Calculated properties

In3Al2GaP6 [C2/m, no. 12] / PBEsol / mean bond length at the Al site for 6-fold coordination 2.532 Å / mean bond length at the Ga site for 6-fold coordination 2.559 Å